Simulation summary

At the SevenNet-l3i5 (machine-learned potential) level, orthorhombic Co3Cr2MoTa6 [No. 71] shows a lowest zone-center optical phonon frequency (negative if imaginary) of 52.00 cm⁻¹.

At the PBEsol level, NaCaLaBr6 [P3] (-1.5% biaxial strain in the (11-20) plane) shows a lowest zone-center optical phonon frequency (negative if imaginary) of 43.85 cm⁻¹, a one-third of the trace of the high-frequency dielectric tensor of 4.323 and an orientationally averaged refractive index in the long-wavelength limit of 2.079.